With r²SCAN, we obtain for AlNbO₄ (space group P2/c) (remark: without LO-TO splitting) a highest zone-center phonon frequency of 848 cm-1.